Compound & Symmetry & Case & Theory & Remark & Result \\
\hline
α-quartz SiO2(0001) with 9.7 geminal silanols per nm² & - & band of the O-H stretch of hydrogen-bonded OH bonded to Si (the higher in wavenumber of 2 such; 7 modes per cell), simulation cell of 1.4 nm² & DFT (PBEsol) & such values missed their lab check in r2SCAN+rVV10 & harmonic wavenumber (intensity-weighted mean) 3377 cm-1 \\
loss of F⁺ from gas-phase ClOF⁺ leaving neutral ClO & - & - & ωB97M-V//ωB97X-D3(BJ) & not checked against measurements & dissociation energy at 0 K 8.32 eV \\
SiH4 on Mo(110) & - & - & detailed balance with unit sticking on r2SCAN+rVV10//rev-vdW-DF2 & the same calculation in rev-vdW-DF2 missed its lab check on binding energies; some starts fell apart, so it may be short-lived & log10 of the desorption rate constant in s⁻¹ (200 °C) -13.8; log10 of the desorption rate constant in s⁻¹ (300 °C) -8.7; log10 of the desorption rate constant in s⁻¹ (400 °C) -5.1 \\
an interstitial O2 molecule in amorphous InGaZnO4 (cooled at 3 K/ps) & - & mean over sites beside voids & DFT (r2SCAN) & a learned potential made the glass; not checked against measurements, and a related check on crystals missed & transition level below conduction band (0/-2) 0.33 eV; transition level below conduction band (0/-1) 0.43 eV; transition level below conduction band (-1/-2) 0.23 eV \\
gaseous Rh(EtCp) & - & - & ωB97M-V//ωB97X-D3(BJ) & - & ground-state spin multiplicity 3 \\
CHFBr → CHF + Br (gas phase) & - & - & ωB97M-V//ωB97X-D3(BJ) & not checked against measurements & bond dissociation energy at 0 K 2.65 eV \\
ordered inverse spinel zinc orthostannate & P4122 & point defect Mg_{i} & r2SCAN with HSE06 band edges & a further charge may be stable; a lower state may be missing & lowest stable charge 0.00 e \\
Ge & Fd-3m & recoiling Ge atom, bonded to 4 Ge, 144-atom cell at 0 K, kicked about 3° off [111], 3° from pointing at a bonded neighbour, on a line that passes 0.1 Å from the Ge atom 2.5 Å ahead, one trajectory after a recoil of 11.9 eV & r2SCAN molecular dynamics & - & kinetic energy of the struck atom (at 59.36 fs) 0.80 eV; kinetic energy of the struck atom (at 89.69 fs) 0.27 eV; kinetic energy of the struck atom (at 136.51 fs) 0.06 eV; kinetic energy of the struck atom (at 204.01 fs) 0.02 eV; kinetic energy of the struck atom (at 301.51 fs) 0.03 eV; kinetic energy of the struck atom (at 444.01 fs) 0.03 eV \\
Si28B6P4O75 glass (a borophosphosilicate with Si, B and P in the atomic proportions 14:3:2) & - & reaction P=O + HF → P(F)-OH of one molecule with one P=O bond, at one 1.45 Å bond picked as typical, with the attacked P bonded to O at 1.45, O at 1.57, O at 1.57 and O at 1.58 Å, and the double bond's O to P at 1.45 Å, the 2nd of 2 such, with the molecule beside it, before it reacts & r2SCAN+rVV10 & the glass is a bond-switching model & distance from the attacked P to the double bond's O 1.47 Å; distance from the attacked P to the molecule's F 3.46 Å; distance from the molecule's F to the transferred H 0.97 Å; distance from the double bond's O to the transferred H 1.56 Å \\
gaseous ZrEtCl & - & name: chloro(ethyl)zirconium & B2GP-PLYP-D3(BJ)//ωB97X-D3(BJ) & not checked against measurements; a ground state's spin is unsure & vertical ionization energy 6.45 eV; adiabatic ionization energy 6.29 eV \\
zinc oxide & - & point defect As_{O}, q = -1 & DFT (r2SCAN) & - & distance from As to Zn (the 3 nearest Zn) 2.27 Å; stretching force constant between As and Zn (the 3 nearest Zn) 9.5 eV/Å²; distance from As to Zn (the 4th nearest Zn) 2.29 Å; stretching force constant between As and Zn (the 4th nearest Zn) 8.8 eV/Å² \\
SiCl2SiCl3 surface species on a CoSi2(111) slab with silicon termination & - & - & rev-vdW-DF2 & - & shortest bond from adsorbate Si to surface Co 2.30 Å; shortest bond from adsorbate Si to surface Si 2.88 Å; longest Cl-Si bond length within the adsorbate 2.13 Å; Si-Si bond length within the adsorbate 2.38 Å \\
adsorbed PCl3 on the hydroxylated (-111) surface of monoclinic HfO2, with 2.3 terminal and 2.3 bridging OH groups per nm² & - & undissociated, 0.76 molecules/nm² & rev-vdW-DF2//r2SCAN+rVV10 & not checked against measurements; at best metastable, as a reacted form is lower in r2SCAN+rVV10 & adsorption energy (negative if bound) -0.75 eV \\
zinc-blende Ge0.5Si0.5 & - & point defect Cu_{i} & DD-RSH-CAM & a lower state may be missing; this method missed its lab check & highest stable charge 1 e; lowest stable charge 0.00 e \\
Co(PF3) on Co(0001) & - & - & rev-vdW-DF2 & a bond is so stretched that an adsorbate may be little more than its pieces; a ligand is bound by another atom than usual; some starts fell apart, so it may be short-lived & shortest bond from adsorbate Co to surface Co 2.22 Å; shortest bond from adsorbate P to surface Co 2.05 Å; longest F-P bond length within the adsorbate 1.66 Å \\
anatase TiO2(101) without adsorbates & - & etch step CCl4(g) → CCl3 (near the surface, with no covalent bond to it) + Cl (on 1 Ti), where the CCl3 is held as a cation (CCl4 breaking its C-Cl bond), cell area 1.16 nm² & r2SCAN+rVV10 & the saddle may be that of another motion & zero-point correction to the activation barrier (from the adsorbed state) -0.01 eV; zero-point correction to the transition-state energy (relative to the separated reactants) 0.00 eV \\
the aqueous oxidation of the Ge-H bond of Ge(OH)3-H by H2O2 & - & 3 further explicit waters, etchant at 1 mol/L, multistep oxidation & r2SCAN-D4/SMD//B3LYP-D4 & this method missed its lab check & Gibbs energy of the reactant complex relative to the separated reactants (25 °C) 15.0 kJ/mol; Gibbs energy of the first transition state relative to the separated reactants (Ge-O forms and 2 H transfers, 25 °C) 55.8 kJ/mol; Gibbs energy of the intermediate relative to the separated reactants (adduct, 25 °C) 54.1 kJ/mol; Gibbs energy of the second transition state relative to the separated reactants (H-O forms, Ge-H breaks and O-O breaks, 25 °C) 91.9 kJ/mol; Gibbs energy of the product complex relative to the separated reactants (25 °C) -362.2 kJ/mol \\
amorphous Al2O3/amorphous InGaZnO4 heterostructure & - & Zn atom (bonded to 3 O at 1.89 to 2.07 Å and 1 F at 2.09 Å; bonded to the added F; 1.8 Å into the amorphous InGaZnO4 from the interface) at an O vacancy with added F (charge +1; 2.3 Å into the amorphous InGaZnO4 from the interface) in a stack & PBEsol ΔSCF on HSE06 geometries & atoms' shifts narrowly missed their lab check; one small model of the interface & core-level Zn 2p binding-energy shift (relative to the same atom without the defect) 0.56 eV; initial-state part of the Zn 2p shift (relative to the same atom without the defect) 0.44 eV; final-state (screening) part of the Zn 2p shift (relative to the same atom without the defect) 0.12 eV \\
free-standing ZrO2 slab (parent phase: tetragonal P42/nmc, orientation: (101), cation layers: 6) & - & indexed on a 3.6 × 3.6 × 5.2 Å cell, 1×2 cell, bare, doped with 2 Y for Zr and 1 O vacancy per 91 Å² cell, dopants in the second cation layer & r2SCAN+rVV10 & not checked against measurements & mean effective coordination number of Y 7.8; mean bond length of Y 2.330 Å; mean Bader charge of Y 2.26 e; shortest distance from Y to Y 3.65 Å; shortest distance from Y to O vacancy 3.96 Å; mean change in the bond vectors far from the dopants 0.03 Å \\
β-Si3N4(0001) with 6.0 OH and 6.0 NH per nm² & - & band of the bend of NH bonded to two Si (mixed with the antisymmetric Si-N stretch of NH bonded to two Si; the higher in wavenumber of 2 such; 9 modes per cell), 1.5 nm² cell & DFT (PBEsol) & not checked against measurements & infrared intensity (per cell, field normal to the surface) 210 km/mol \\
cyclo[CH(SiH)CHCHCHCH](ads) → C5H5(ads) + SiH(ads) over Si-terminated TaSi2 (10-12) & - & - & rev-vdW-DF2 & - & Si-C distance in the transition state (breaking bond) 2.67 Å; magnitude of the transition state's imaginary frequency (rigid slab) 85 cm-1; net Bader charge on the adsorbate in the transition state -0.64 e; zero-point correction to the forward barrier -0.01 eV \\
gaseous BEt3 & - & name: triethylborane & ωB97X-D3(BJ) & - & B-C distance (center to ligand) 1.579 Å; C-B-C angle 120 degrees \\
the reaction SiH3SiH2SiH2* → SiH3SiH2* + SiH2* on Si/Ti-terminated C54-TiSi2(131) (axes a < b < c) & - & - & harmonic transition-state theory on optB88-vdW//rev-vdW-DF2 & the same calculation in rev-vdW-DF2 missed its lab check on barriers; an adsorbate has partly split; the barrier may be too low, as DFT didn't follow the whole path & log10 of the backward rate constant in s⁻¹ (300 °C, per site at unit coverages) 1.8 \\
bare Cu(111) surface & - & ordered monolayer of the amine C6H7N (R-NH2 → RNH2*, R = phenyl), 5.21 × 10¹⁴ molecules/cm², 2 per cell & r2SCAN+rVV10 on rev-vdW-DF2 geometries & not checked against measurements; not every molecule is bonded to the surface & reaction energy per molecule (from the uncoated surface and the gas, negative if favourable) -0.78 eV \\
gaseous Ru(CO)2(N2) & - & name: dicarbonyl(dinitrogen)ruthenium & B2GP-PLYP-D3(BJ)//ωB97X-D3(BJ) & not checked against measurements & vertical ionization energy 7.69 eV; adiabatic ionization energy 7.65 eV; vertical electron affinity 1.38 eV; adiabatic electron affinity 1.68 eV; anion vertical detachment energy 1.89 eV \\
SiCl overlayer on W(110) & - & A = 1.14 nm² & RPBE//rev-vdW-DF2 & a forced packing, past saturation & mean formation energy per adsorbate (12.3 per nm², against SiH4(g), HCl(g) and H2(g)) -0.72 eV; mean formation energy per adsorbate (14.1 per nm², against SiH4(g), HCl(g) and H2(g)) 0.10 eV \\
perovskite-phase CaTiO3 with Mg occupying 1 of the Ca sites in 8 formula units & - & stress-free, space group Pm, pseudocubic axes a ≤ b ≤ c, single domain at 0 K and fixed strain & r2SCAN+rVV10 with PBEsol's Born charges and ε∞ & this method missed its lab check; the cell is polar, so this may be a frozen ferroelectric's response; r2SCAN+rVV10 overestimates undoped CaTiO3's permittivity & permittivity between fields of ±1 MV/cm (along b) 155; polarization induced by 1 MV/cm (along b) 13.61 μC/cm²; energy density stored at 1 MV/cm (along b) 5.93 J/cm³ \\
dissociation of adsorbed C2H4 into 2 adsorbed CH2 on the N/Ti-terminated TiN(100) surface & - & - & rev-vdW-DF2 & - & C-C distance in the transition state (breaking bond) 2.94 Å; magnitude of the transition state's imaginary frequency (rigid slab) 117 cm-1; net Bader charge on the adsorbate in the transition state -1.25 e; zero-point correction to the forward barrier -0.18 eV \\
pair of neutral V and Fe atoms in vacuum & - & lowest electronic state found, relative to the separated-atom limit & scalar-relativistic ωB97M-V & not checked against measurements & interaction energy (0.5 Å apart) 1061.9 eV; interaction energy (0.6 Å apart) 530.9 eV; interaction energy (0.7 Å apart) 279.0 eV; interaction energy (0.8 Å apart) 154.3 eV; interaction energy (0.9 Å apart) 88.00 eV; interaction energy (1 Å apart) 49.99 eV \\
the gas-phase oxidative addition PtCl2(CO) + HI → PtHCl2I(CO) & - & - & CCSD(T)//ωB97X-D3(BJ) & the same calculation in ωB97M-V missed its lab check on activation energies; the saddle lies below the product; its basis overbinds saddles with such heavy atoms, so the barrier is probably too low & activation enthalpy at 298 K (from separated reactants, singlet path) -48.2 kJ/mol \\
gas-phase reaction Si(CH3)3(OCH3) + Si(OH)(OSiH3)3 → Si(OH)(CH3)3 + Si(OCH3)(OSiH3)3 & - & second reactant: a molecular model of a lone silanol; surface modeled: silica & transition-state theory with Eckart tunneling on PBE0-D3(BJ)//ωB97X-D3(BJ) & not checked against measurements; part of the path wasn't followed, so the barrier may be higher & log10 of the rate constant in cm³ molecule⁻¹ s⁻¹ (100 °C, high-pressure limit) -29.1; log10 of the rate constant in cm³ molecule⁻¹ s⁻¹ (200 °C, high-pressure limit) -26.9; log10 of the rate constant in cm³ molecule⁻¹ s⁻¹ (300 °C, high-pressure limit) -25.3; log10 of the rate constant in cm³ molecule⁻¹ s⁻¹ (400 °C, high-pressure limit) -24.2 \\
loss of NH3 from InH2(NH3) to give InH2 in the gas phase & - & - & CCSD(T)//ωB97X-D3(BJ) & not checked against measurements & bond dissociation energy at 0 K 0.59 eV \\